DFT results

According to SevenNet-0 (machine-learned potential), Rb2ZrBr6 (Fm-3m) has a ΔEf of -1.7 eV atom⁻¹.